Relaxed structures from a DFT study of a Si dangling bond (backed by one Ge, one O and one Si) near the interface of HfO2/SiO2 on Si0.5Ge0.5(001) strained to Si

They can include metastable forms and reference structures, such as a clean host or a free molecule. Learned potentials proposed many of the starting structures, and made any amorphous part.

A reaction's end (Ge40H4Hf33O130Si82), relaxed in r2SCAN:
289
Lattice="10.8885 0 0 0 10.8885 0 1.0953 -0.3708 38.3968" pbc="T T T"
O 2.851 2.753 0.005
O 8.316 8.129 0.051
Si 9.466 9.276 0.134
Si 4.039 3.866 0.158
Si 1.976 7.058 0.239
Si 4.043 9.441 0.223
Si 1.6 1.743 0.268
Si 7.217 6.971 0.343
Si 7.491 1.813 0.425
Si 9.125 3.622 0.431
Si 0.21 8.116 1.433
Si 2.841 0.098 1.49
Si 5.654 2.758 1.538
Ge 5.609 8.231 1.527
Si 8.486 0.05 1.567
Si 3.035 5.495 1.574
Ge 0.079 2.803 1.673
Si 8.315 5.416 1.675
Si 4.261 1.389 2.904
Si 9.767 6.799 2.928
Ge 1.549 9.524 2.88
Ge 7.023 9.609 2.938
Ge 1.559 4.203 2.973
Ge 4.325 6.848 3.026
Ge 9.758 1.326 3.106
Ge 6.936 4.098 3.062
Si 5.593 0.035 4.337
Si 2.925 2.754 4.3
Si 8.393 8.178 4.288
Ge 0.269 -0.039 4.447
Si 8.366 2.744 4.415
Si 0.176 5.502 4.396
Si 2.931 8.234 4.351
Ge 5.642 5.494 4.494
Ge 1.576 6.856 5.747
Ge 1.627 1.421 5.801
Ge 6.985 1.369 5.755
Ge 4.197 4.099 5.797
Si 9.731 4.112 5.782
Ge 7.077 6.887 5.819
Ge 9.685 9.512 5.781
Si 4.283 9.564 5.769
Si 2.969 0.034 7.189
Si 8.368 0.038 7.16
Ge 5.626 2.747 7.183
Si 11.075 2.755 7.176
Si 2.906 5.518 7.184
Si 8.401 5.459 7.191
Si 5.631 8.214 7.182
Ge 11.084 8.174 7.204
Si 9.709 1.39 8.546
Ge 4.279 1.397 8.636
Ge 1.573 4.13 8.57
Ge 7.006 4.125 8.6
Si 4.285 6.83 8.563
Ge 9.707 6.82 8.635
Ge 1.582 9.57 8.59
Ge 7.036 9.566 8.575
Si 11.035 0.028 9.935
Ge 5.698 0.046 10.037
Si 8.358 2.71 9.963
Si 2.966 2.833 9.999
Ge 11.073 5.442 10.045
Si 5.593 5.467 9.98
Si 2.976 8.197 9.96
Si 8.364 8.211 10.017
Ge 1.558 1.407 11.239
Ge 9.641 4.061 11.409
Ge 1.645 6.818 11.389
Ge 6.956 6.837 11.366
Ge 4.326 9.534 11.411
Si 9.675 9.611 11.396
Ge 7.053 1.415 11.508
Si 4.317 4.138 11.467
Si 2.993 0.16 12.625
Si 0.388 8.41 12.604
Ge 11.081 2.675 12.732
Si 8.284 5.475 12.757
Si 8.356 -0.023 12.93
Si 5.665 2.786 12.906
Si 2.965 5.489 12.852
Ge 5.674 8.176 12.921
H 10.408 7.76 13.802
Ge 1.712 9.697 14.044
Ge 1.486 4.15 14.088
Si 4.279 1.36 14.182
Ge 9.76 1.321 14.264
Ge 7.025 4.163 14.355
Si 9.566 6.512 14.375
Ge 4.199 6.875 14.375
Ge 7.062 9.518 14.47
Si 2.633 2.553 15.37
Si 0.553 0.216 15.517
Si 3.31 8.798 15.542
Si 5.093 10.457 15.521
Si 8.774 3.012 15.56
Si 11.073 5.31 15.732
Si 5.806 5.774 15.687
Si 8.199 7.8 15.824
O 1.585 1.411 15.919
O 9.899 4.067 16.085
O 6.908 6.874 16.183
O 3.092 3.299 16.742
O 8.154 2.214 16.845
H 5.34 0.041 16.914
O 11.218 10.262 16.906
O 2.515 8.701 16.997
O 5.09 5.345 17.078
O 8.926 8.047 17.28
Si 1.295 9.354 17.869
Si 2.6 3.343 18.284
O 6.478 3.528 18.293
Si 7.865 2.696 18.363
O 1.073 3.925 18.416
O 10.02 5.874 18.377
Si 5.303 4.616 18.494
Si 9.81 7.472 18.528
O 11.244 8.219 18.533
O 2.692 1.85 18.878
O 9.236 3.425 18.872
O 3.82 4.168 19.001
Si 10.516 4.45 18.997
O 1.96 10.227 19.056
O 7.467 1.449 19.285
O 5.929 5.572 19.644
Si 2.081 0.741 19.863
O 9.03 7.745 19.958
O 0.585 1.277 20.231
O 6.688 10.044 20.32
Si 7.553 0.52 20.589
O 10.762 4.701 20.567
O 9.15 0.241 20.78
Si 6.401 5.178 21.147
O 2.952 0.575 21.209
Si 10.409 1.024 21.394
O 7.848 4.522 21.406
Si 9.219 7.983 21.555
Hf 6.017 8.783 21.655
O 5.305 4.14 21.782
O 6.403 6.649 21.851
O 10.389 8.944 21.924
O 7.095 1.196 21.975
O 3.275 5.747 22
O 10.045 2.404 22.242
Hf 9.735 4.452 22.164
O 4.162 8.222 22.216
O 9.341 6.569 22.404
O 7.88 8.56 22.39
O 2.866 3.134 22.507
Si 3.907 4.354 22.531
O 1.566 7.682 22.491
O 11.068 0.272 22.673
Si 3.031 7.174 22.706
O 5.41 10.269 22.911
Hf 3.165 1.025 23.122
O 11.31 4.805 23.482
Hf 0.712 9.225 23.461
O 2.604 9.946 23.623
Hf 7.607 6.63 23.667
Hf 6.597 0.842 23.865
O 4.922 1.95 23.914
O 1.609 1.803 24.073
O 3.859 4.59 24.188
O 6.49 5.002 24.152
Hf 10.454 1.53 24.293
O 8.426 1.974 24.339
O 8.879 4.859 24.286
O 3.367 7.198 24.381
O 5.901 7.611 24.37
Hf 1.863 3.819 24.507
Hf 4.457 9.187 24.46
O 11.483 7.82 24.998
Hf 10.452 6.024 25.067
O 8.754 7.448 25.119
O 10.653 10.591 25.067
O 6.24 10.141 25.224
Hf 7.523 3.599 25.344
Hf 5.06 5.918 25.315
O 3.736 0.329 25.389
O 11.017 3.066 25.592
O 1.401 5.472 25.802
O 6.599 1.665 25.877
Hf 4.561 2.194 26.05
O 2.736 3.002 26.234
O 5.608 4.005 26.264
Hf 2.177 7.309 26.343
O 3.736 8.765 26.363
O 6.721 6.267 26.653
O 3.782 6.017 26.84
O 9.81 5.988 26.941
O 8.622 9.764 26.854
Hf 6.838 -0.25 27.087
Hf 8.319 7.581 27.113
Hf 10.541 10.411 27.121
O 1.474 0.767 27.18
O 8.017 3.751 27.236
O 1.302 9.113 27.201
Hf 3.04 10.468 27.234
O 9.944 1.444 27.364
Hf 0.96 2.708 27.489
O 4.71 0.886 27.683
O 6.514 8.809 27.885
Hf 6.531 4.91 28.221
O 9.995 7.941 28.348
O 1.965 6.896 28.403
O 7.286 1.128 28.521
O 10.41 3.907 28.532
Hf 8.897 2.489 28.705
O 2.261 3.786 28.65
O 4.925 3.664 28.786
Hf 3.401 5.466 28.823
O 8.044 6.168 28.878
Hf 9.976 5.849 29.08
O 5.247 6.383 29.178
O 2.791 9.715 29.197
O 10.64 10.328 29.206
Hf 0.855 8.506 29.308
Hf 5.619 1.876 29.532
O 0.947 1.861 29.676
O 7.32 3.465 29.732
Hf 5.789 8.321 29.716
O 5.432 10.478 29.987
O 3.751 1.501 30.226
O 11.088 6.933 30.444
Hf 2.38 2.964 30.529
O 9.299 1.876 30.601
O 2.929 5.108 30.711
O 7.406 8.2 30.695
Hf 3.629 10.357 30.846
Hf 10.921 0.485 30.913
O 9.558 4.663 31.062
O 4.424 8.463 31.214
O 0.941 9.356 31.217
O 5.871 2.503 31.566
Hf 7.95 3.239 31.72
O 1.969 0.853 31.929
O 1.076 3.684 31.977
Si 10.597 4.499 32.279
Si 7.732 8.4 32.264
O 3.521 3.375 32.401
O 7.097 4.925 32.402
O 9.192 7.839 32.534
Hf 11.185 7.863 32.469
O 9.902 0.09 32.605
O 2.414 7.208 32.586
O 7.482 9.948 32.637
Si 4.853 2.598 32.841
Hf 2.533 5.18 32.785
O 11.254 5.808 32.949
O 7.824 1.702 32.954
O 3.236 9.834 33.023
O 6.52 7.587 33.08
Si 8.427 0.243 33.246
O 4.285 1.114 33.214
Si 2.772 0.471 33.316
O 4.746 5.939 33.268
Hf 4.078 7.947 33.28
O 9.779 3.576 33.376
Si 6.396 5.934 33.416
O 5.461 3.32 34.173
O 11.219 8.718 34.259
O 1.947 0.774 34.634
O 2.458 5.196 34.748
O 7.207 5.838 34.83
O 8.28 0.063 34.871
Si 10.001 3.43 35.038
O 3.438 7.614 35.14
O 11.525 2.875 35.385
O 8.801 2.512 35.575
O 9.668 4.915 35.569
O 9.281 7.468 35.57
O 3.504 2.544 35.651
Si 5.131 2.8 35.7
Si 10.779 8.138 35.691
O 6.21 1.567 35.838
Si 1.976 1.953 35.757
Si 8.515 6.054 35.782
Si 2.463 6.451 35.764
Si 7.823 1.242 35.875
O 11.845 6.978 36.058
O 5.467 3.8 36.949
O 10.839 9.22 36.936
O 1.889 1.255 37.217
O 2.892 5.884 37.23
O 7.913 5.96 37.289
O 8.158 0.783 37.378
H 5.744 9.619 37.377
H 10.698 3.671 37.496
O 4.017 7.951 38.203

A reaction's end (Ge40H4Hf33O130Si82), relaxed in r2SCAN:
289
Lattice="10.8885 0 0 0 10.8885 0 1.0953 -0.3708 38.3968" pbc="T T T"
O 2.847 2.741 0.003
O 8.311 8.119 0.05
Si 9.463 9.264 0.139
Si 4.036 3.853 0.161
Si 1.973 7.044 0.24
Si 4.038 9.427 0.224
Si 1.596 1.732 0.268
Si 7.213 6.96 0.345
Si 7.488 1.8 0.425
Si 9.122 3.608 0.432
Si 0.206 8.099 1.433
Si 2.835 0.083 1.489
Si 5.649 2.742 1.538
Ge 5.603 8.217 1.53
Si 8.48 0.037 1.569
Si 3.029 5.481 1.576
Ge 0.074 2.788 1.675
Si 8.31 5.402 1.675
Si 4.256 1.372 2.903
Si 9.766 6.781 2.928
Ge 1.543 9.507 2.88
Ge 7.018 9.594 2.939
Ge 1.554 4.189 2.974
Ge 4.32 6.832 3.029
Ge 9.753 1.31 3.109
Ge 6.932 4.081 3.06
Si 5.585 0.018 4.339
Si 2.919 2.737 4.296
Si 8.392 8.161 4.284
Si 8.359 2.727 4.416
Si 0.171 5.484 4.402
Si 2.924 8.216 4.352
Ge 0.262 10.829 4.448
Ge 5.639 5.476 4.493
Ge 1.621 1.402 5.796
Ge 6.978 1.352 5.757
Ge 4.191 4.082 5.792
Si 9.725 4.09 5.786
Ge 1.57 6.84 5.754
Ge 7.08 6.866 5.813
Si 4.275 9.545 5.769
Ge 9.677 9.493 5.783
Si 2.958 0.017 7.187
Si 8.355 0.016 7.162
Ge 5.617 2.733 7.182
Si 11.064 2.724 7.175
Si 8.402 5.443 7.195
Si 2.902 5.494 7.184
Si 5.631 8.191 7.17
Ge 11.075 8.157 7.21
Ge 4.271 1.378 8.632
Si 9.701 1.357 8.553
Ge 1.561 4.102 8.562
Ge 6.999 4.11 8.598
Si 4.291 6.81 8.551
Ge 9.705 6.799 8.647
Ge 7.026 9.536 8.574
Ge 1.568 9.562 8.593
Si 2.98 8.181 9.93
Ge 5.687 0.022 10.028
Si 11.002 -0.012 9.96
Si 8.349 2.69 9.955
Si 2.947 2.804 9.993
Ge 11.094 5.429 10.049
Si 5.592 5.453 9.985
Si 8.358 8.196 10.025
Ge 1.537 1.377 11.238
Si 4.303 4.113 11.448
Ge 9.632 4.054 11.394
Ge 1.66 6.842 11.367
Ge 6.962 6.817 11.38
Ge 4.299 9.523 11.398
Si 9.688 9.534 11.438
Ge 7.049 1.381 11.493
Si 2.915 0.086 12.635
Ge 11.065 2.67 12.72
Si 11.125 8.178 12.717
Si 2.975 5.496 12.827
Si 8.282 5.453 12.787
Si 8.36 -0.042 12.924
Si 5.632 2.739 12.864
Ge 5.646 8.165 12.904
Si 10.02 6.51 13.925
Ge 1.613 9.598 14.029
Si 4.208 1.349 14.136
Ge 1.48 4.167 14.059
Ge 9.752 1.312 14.257
Ge 6.981 4.099 14.305
Ge 4.203 6.876 14.386
Ge 6.94 9.595 14.458
H 9.228 7.707 14.891
Si 2.605 2.558 15.349
Si 0.543 0.199 15.499
Si 8.726 2.997 15.518
Si 3.245 8.789 15.538
Si 4.982 10.489 15.519
Si 10.995 5.313 15.647
Si 5.861 5.756 15.627
O 1.574 1.401 15.899
Si 8.096 8.019 15.919
O 9.811 4.119 15.989
O 7.135 6.734 15.989
O 3.087 3.31 16.714
O 8.159 2.215 16.839
H 5.266 0.067 16.907
O 11.194 10.28 16.911
O 2.478 8.69 17.013
O 5.19 5.447 17.075
O 8.861 8.111 17.352
Si 1.277 9.384 17.876
Si 7.877 2.72 18.349
Si 2.61 3.388 18.259
O 6.49 3.553 18.272
O 1.085 3.981 18.396
O 10.024 5.919 18.371
Si 5.337 4.664 18.473
Si 9.79 7.507 18.565
O 11.212 8.27 18.562
O 9.25 3.462 18.836
O 2.7 1.908 18.888
O 3.838 4.229 18.942
Si 10.524 4.489 18.986
O 1.963 10.274 19.039
O 7.483 1.487 19.294
O 5.955 5.595 19.646
Si 2.088 0.783 19.855
O 9.01 7.754 19.991
O 0.592 1.312 20.23
O 6.703 10.066 20.322
Si 7.565 0.546 20.591
O 10.76 4.726 20.558
O 9.162 0.263 20.78
O 2.961 0.601 21.2
Si 6.414 5.196 21.151
Si 10.42 1.047 21.395
O 7.86 4.537 21.409
Si 9.218 8.002 21.584
Hf 6.028 8.803 21.658
O 5.312 4.16 21.777
O 6.418 6.667 21.858
O 10.391 8.963 21.933
O 7.104 1.215 21.979
O 3.28 5.763 21.999
O 10.054 2.424 22.246
Hf 9.746 4.471 22.166
O 4.175 8.234 22.213
O 9.349 6.587 22.427
O 7.882 8.582 22.416
O 2.876 3.149 22.503
Si 3.914 4.371 22.529
O 1.576 7.703 22.485
O 11.082 0.291 22.669
Si 3.04 7.191 22.705
O 5.416 10.284 22.912
Hf 3.175 1.041 23.115
O 11.319 4.82 23.482
Hf 0.724 9.242 23.463
O 2.616 9.963 23.619
Hf 7.608 6.642 23.682
Hf 6.606 0.854 23.869
O 4.928 1.961 23.917
O 1.621 1.817 24.072
O 3.866 4.605 24.186
O 6.495 5.01 24.154
Hf 10.463 1.544 24.295
O 8.435 1.983 24.343
O 8.886 4.869 24.291
O 3.372 7.214 24.38
O 5.904 7.621 24.38
Hf 1.872 3.832 24.509
Hf 4.464 9.202 24.465
O 11.492 7.832 24.995
Hf 10.458 6.037 25.07
O 8.762 7.46 25.128
O 10.664 10.603 25.066
O 6.25 10.151 25.224
Hf 7.529 3.609 25.347
Hf 5.065 5.926 25.319
O 3.746 0.336 25.394
O 11.026 3.077 25.592
O 1.407 5.483 25.802
O 6.606 1.674 25.879
Hf 4.568 2.2 26.054
O 2.744 3.014 26.234
O 5.614 4.013 26.265
Hf 2.183 7.32 26.345
O 3.743 8.775 26.367
O 6.73 6.271 26.653
O 3.786 6.026 26.841
O 9.82 5.996 26.945
O 8.63 9.772 26.857
Hf 6.846 -0.244 27.09
Hf 8.326 7.588 27.121
Hf 10.55 10.421 27.122
O 1.483 0.776 27.179
O 8.024 3.757 27.238
O 1.307 9.121 27.203
Hf 3.047 10.475 27.24
O 9.952 1.454 27.362
Hf 0.967 2.716 27.49
O 4.719 0.891 27.686
O 6.522 8.815 27.887
Hf 6.537 4.915 28.223
O 1.972 6.905 28.405
O 9.999 7.946 28.356
O 7.295 1.133 28.522
O 10.418 3.913 28.533
Hf 8.905 2.495 28.709
O 2.268 3.792 28.65
O 4.932 3.668 28.786
Hf 3.406 5.472 28.825
O 8.05 6.172 28.88
Hf 9.982 5.853 29.085
O 5.252 6.387 29.177
O 2.796 9.721 29.201
O 10.647 10.335 29.204
Hf 0.86 8.511 29.311
Hf 5.626 1.881 29.534
O 0.952 1.866 29.675
O 7.326 3.469 29.733
Hf 5.793 8.326 29.718
O 5.44 10.482 29.988
O 3.757 1.506 30.225
O 11.096 6.934 30.446
Hf 2.385 2.967 30.529
O 9.306 1.881 30.603
O 2.935 5.112 30.711
O 7.41 8.198 30.695
Hf 3.638 10.362 30.85
Hf 10.927 0.489 30.915
O 9.562 4.667 31.062
O 4.43 8.466 31.215
O 0.941 9.36 31.218
O 5.875 2.507 31.567
Hf 7.954 3.242 31.724
O 1.973 0.855 31.928
O 1.08 3.687 31.976
Si 10.601 4.501 32.28
Si 7.736 8.4 32.265
O 3.524 3.377 32.4
O 7.1 4.927 32.401
O 9.196 7.839 32.533
Hf 11.188 7.866 32.473
O 9.905 0.091 32.604
O 2.417 7.211 32.587
O 7.486 9.949 32.632
Si 4.856 2.6 32.842
Hf 2.536 5.182 32.786
O 7.827 1.702 32.953
O 11.257 5.81 32.95
O 3.239 9.835 33.023
O 6.524 7.588 33.082
Si 8.43 0.242 33.244
O 4.288 1.114 33.21
Si 2.774 0.473 33.316
O 4.748 5.94 33.266
Hf 4.08 7.948 33.285
O 9.781 3.577 33.374
Si 6.398 5.935 33.416
O 5.462 3.32 34.175
O 11.219 8.718 34.263
O 1.947 0.773 34.632
O 2.462 5.192 34.746
O 7.207 5.835 34.831
O 8.281 0.059 34.867
Si 10.002 3.427 35.038
O 3.44 7.609 35.142
O 11.527 2.874 35.382
O 3.505 2.539 35.649
O 8.804 2.505 35.572
O 9.667 4.91 35.571
O 9.282 7.462 35.57
Si 5.132 2.796 35.702
Si 10.78 8.133 35.694
O 6.212 1.562 35.834
Si 1.976 1.951 35.757
Si 8.514 6.05 35.785
Si 2.465 6.445 35.765
Si 7.824 1.237 35.874
O 11.846 6.972 36.055
O 10.839 9.212 36.941
O 5.466 3.792 36.953
O 1.886 1.25 37.215
O 2.89 5.873 37.228
O 7.909 5.954 37.289
O 8.158 0.774 37.375
H 5.741 9.604 37.378
H 10.696 3.652 37.496
O 4.013 7.937 38.202

A reaction's end (Ge40H4Hf33O130Si82), relaxed in r2SCAN:
289
Lattice="10.8885 0 0 0 10.8885 0 1.0953 -0.3708 38.3968" pbc="T T T"
O 2.841 2.746 0.006
O 8.306 8.123 0.052
Si 9.457 9.268 0.141
Si 4.03 3.858 0.164
Si 1.966 7.051 0.241
Si 4.03 9.435 0.228
Si 1.59 1.736 0.27
Si 7.208 6.964 0.346
Si 7.48 1.805 0.427
Si 9.112 3.615 0.435
Si 0.198 8.104 1.438
Si 2.827 0.089 1.496
Si 5.641 2.746 1.543
Ge 5.595 8.221 1.53
Si 8.472 0.041 1.569
Si 3.022 5.488 1.576
Ge 0.066 2.794 1.675
Si 8.302 5.407 1.681
Si 4.248 1.378 2.91
Si 9.756 6.788 2.936
Ge 1.534 9.514 2.886
Ge 7.009 9.6 2.94
Ge 1.544 4.199 2.974
Ge 4.311 6.838 3.03
Ge 9.744 1.317 3.109
Ge 6.922 4.086 3.066
Si 5.579 0.022 4.344
Si 2.907 2.748 4.297
Si 8.378 8.169 4.291
Si 8.35 2.732 4.421
Si 0.163 5.49 4.409
Si 2.915 8.222 4.357
Ge 5.627 5.482 4.497
Ge 0.25 10.838 4.452
Ge 1.605 1.419 5.796
Ge 6.973 1.354 5.764
Ge 4.179 4.088 5.797
Si 9.713 4.098 5.792
Ge 1.563 6.845 5.761
Ge 7.061 6.877 5.821
Ge 9.667 9.499 5.788
Si 4.266 9.551 5.775
Si 2.946 0.033 7.178
Si 8.35 0.02 7.175
Ge 5.607 2.735 7.182
Si 11.05 2.735 7.186
Si 2.894 5.5 7.195
Si 8.385 5.453 7.196
Si 5.613 8.197 7.188
Ge 11.064 8.163 7.215
Ge 4.259 1.382 8.632
Si 9.694 1.364 8.569
Ge 1.546 4.116 8.575
Ge 6.983 4.117 8.597
Si 4.272 6.814 8.576
Ge 9.687 6.806 8.65
Ge 7.019 9.539 8.587
Ge 1.557 9.586 8.581
Si 2.949 8.209 9.93
Ge 5.673 0.028 10.032
Si 11.002 -0.009 9.974
Si 8.33 2.701 9.957
Si 2.938 2.811 9.992
Si 5.588 5.452 10.002
Si 8.35 8.198 10.041
Ge 11.072 5.442 10.06
Ge 1.56 1.372 11.252
Ge 9.605 4.063 11.403
Ge 6.975 6.794 11.399
Ge 1.578 6.925 11.37
Ge 4.304 9.509 11.402
Ge 7.025 1.4 11.493
Si 4.277 4.114 11.457
Si 9.68 9.549 11.452
Si 2.929 0.067 12.651
Ge 11.026 2.617 12.71
Si 8.327 5.476 12.836
Si 2.958 5.585 12.757
Si 11.039 8.185 12.814
Si 8.322 -0.046 12.907
Si 5.622 2.753 12.89
Ge 5.664 8.157 12.905
Ge 1.177 4.463 13.814
Ge 1.623 9.595 14.045
Si 4.333 1.21 14.153
Si 9.787 6.738 14.197
Ge 9.714 1.286 14.268
Ge 6.982 4.116 14.315
H 2.491 3.435 14.412
Ge 4.197 6.862 14.377
Ge 7.07 9.475 14.464
Si 2.802 2.365 15.445
Si 0.536 0.193 15.495
Si 8.71 2.99 15.525
Si 3.27 8.768 15.538
Si 5.109 10.356 15.531
Si 5.849 5.757 15.646
Si 10.975 5.313 15.689
Si 8.307 7.782 15.739
O 1.509 1.479 15.824
O 9.795 4.113 15.998
O 7.059 6.771 16.054
O 3.11 3.272 16.737
O 8.162 2.2 16.848
H 5.327 -0.005 16.91
O 11.258 10.319 16.939
O 2.512 8.684 17.017
O 5.138 5.411 17.07
O 8.959 8.031 17.24
Si 1.312 9.373 17.886
Si 2.624 3.354 18.29
O 6.51 3.568 18.264
Si 7.884 2.717 18.356
O 1.104 3.941 18.412
O 10.071 5.888 18.366
Si 5.337 4.656 18.474
Si 9.821 7.484 18.512
O 11.244 8.251 18.546
O 9.266 3.442 18.845
O 2.716 1.862 18.883
O 3.85 4.192 18.968
Si 10.544 4.463 18.997
O 1.997 10.236 19.071
O 7.466 1.498 19.305
O 5.946 5.594 19.644
Si 2.107 0.751 19.875
O 9.031 7.746 19.94
O 0.611 1.289 20.236
O 6.699 10.07 20.317
Si 7.566 0.543 20.59
O 10.78 4.704 20.567
O 9.166 0.262 20.758
Si 6.415 5.192 21.146
O 2.979 0.591 21.218
Si 10.422 1.036 21.39
O 7.862 4.532 21.398
Si 9.23 7.991 21.537
Hf 6.031 8.803 21.65
O 5.319 4.152 21.777
O 6.415 6.663 21.851
O 10.405 8.948 21.901
O 7.12 1.204 21.987
O 3.29 5.758 21.997
O 10.057 2.415 22.239
Hf 9.746 4.463 22.164
O 4.178 8.235 22.212
O 9.35 6.58 22.392
O 7.896 8.574 22.377
O 2.882 3.145 22.509
Si 3.923 4.366 22.531
O 1.581 7.692 22.483
O 11.068 0.277 22.67
Si 3.047 7.185 22.701
O 5.423 10.282 22.912
Hf 3.182 1.036 23.134
O 11.322 4.817 23.479
Hf 0.721 9.231 23.45
O 2.611 9.955 23.621
Hf 7.62 6.645 23.663
Hf 6.611 0.852 23.873
O 4.939 1.965 23.92
O 1.616 1.813 24.067
O 6.504 5.016 24.148
O 3.872 4.605 24.187
Hf 10.463 1.538 24.292
O 8.438 1.988 24.342
O 8.892 4.871 24.279
O 3.381 7.21 24.377
O 5.915 7.624 24.369
Hf 1.875 3.829 24.505
Hf 4.469 9.196 24.457
O 11.495 7.828 24.99
Hf 10.464 6.033 25.068
O 8.767 7.458 25.117
O 10.662 10.599 25.065
O 6.249 10.151 25.227
Hf 7.535 3.612 25.343
Hf 5.074 5.93 25.313
O 3.745 0.343 25.384
O 11.028 3.077 25.59
O 1.413 5.481 25.8
O 6.613 1.675 25.883
Hf 4.575 2.205 26.056
O 2.747 3.01 26.23
O 5.62 4.017 26.258
Hf 2.188 7.32 26.34
O 3.747 8.777 26.36
O 6.733 6.275 26.651
O 3.794 6.029 26.837
O 9.82 5.996 26.94
O 8.631 9.772 26.855
Hf 6.846 -0.244 27.092
Hf 8.33 7.589 27.113
Hf 10.551 10.42 27.119
O 1.483 0.776 27.175
O 8.028 3.76 27.235
O 1.311 9.12 27.197
Hf 3.048 10.476 27.232
O 9.953 1.453 27.361
Hf 0.968 2.716 27.487
O 4.722 0.888 27.681
O 6.524 8.814 27.886
Hf 6.54 4.917 28.22
O 10.004 7.947 28.349
O 1.975 6.905 28.4
O 7.297 1.134 28.524
O 10.42 3.915 28.531
O 2.271 3.792 28.646
Hf 8.907 2.497 28.706
O 4.936 3.665 28.775
Hf 3.408 5.472 28.82
O 8.053 6.175 28.877
Hf 9.984 5.856 29.081
O 5.255 6.386 29.176
O 2.799 9.724 29.194
O 10.649 10.335 29.203
Hf 0.863 8.513 29.307
Hf 5.629 1.882 29.534
O 0.955 1.867 29.672
O 7.328 3.471 29.731
Hf 5.795 8.325 29.716
O 5.441 10.483 29.986
O 3.759 1.508 30.223
O 11.098 6.938 30.442
Hf 2.386 2.969 30.526
O 9.309 1.884 30.601
O 2.938 5.113 30.707
O 7.411 8.2 30.695
Hf 3.637 10.363 30.845
Hf 10.929 0.491 30.912
O 9.564 4.67 31.061
O 4.43 8.468 31.212
O 0.946 9.362 31.216
O 5.877 2.511 31.566
Hf 7.957 3.246 31.722
O 1.975 0.859 31.926
O 1.082 3.691 31.973
Si 10.603 4.505 32.278
Si 7.737 8.402 32.264
O 3.525 3.38 32.398
O 7.102 4.93 32.401
O 9.198 7.841 32.531
Hf 11.19 7.87 32.471
O 9.907 0.093 32.601
O 2.418 7.214 32.585
O 7.487 9.951 32.632
Si 4.857 2.604 32.842
Hf 2.538 5.186 32.783
O 7.829 1.704 32.949
O 11.259 5.813 32.948
O 3.24 9.839 33.02
O 6.525 7.591 33.081
Si 8.432 0.245 33.243
O 4.289 1.118 33.21
Si 2.776 0.476 33.314
O 4.749 5.944 33.264
Hf 4.081 7.952 33.282
O 9.783 3.58 33.373
Si 6.398 5.938 33.416
O 5.461 3.324 34.175
O 11.217 8.722 34.262
O 1.948 0.776 34.63
O 2.462 5.197 34.744
O 7.206 5.839 34.831
O 8.283 0.064 34.866
Si 10.002 3.431 35.037
O 3.441 7.613 35.14
O 11.526 2.876 35.383
O 3.504 2.542 35.65
O 8.801 2.511 35.57
O 9.667 4.915 35.568
O 9.28 7.466 35.571
Si 5.131 2.799 35.702
Si 10.778 8.138 35.694
O 6.21 1.566 35.832
Si 1.975 1.952 35.757
Si 8.514 6.053 35.785
Si 2.464 6.45 35.764
Si 7.823 1.242 35.873
O 11.845 6.977 36.052
O 10.836 9.214 36.942
O 5.463 3.793 36.955
O 1.884 1.251 37.215
O 2.888 5.88 37.228
O 7.91 5.955 37.29
O 8.155 0.781 37.375
H 5.733 9.614 37.383
H 10.683 3.661 37.499
O 4.003 7.947 38.204
